First-principles data

Compound & System & Functional & Remark & Shortest adsorbate-to-substrate I–Mo bond distance [angstrom] & Longest Mo–I bond in the adsorbed species [angstrom] \\
\hline
MoI₄ adsorbed on Mo(110) with a precoverage of 10.7 CO nm⁻² & in-plane cell area 1.12 nm² & rev-vdW-DF2 & an adsorbed state may be short-lived; it may split as it lands; a ligand has nearly left the adsorbed molecule & 2.83 & 3.25 \\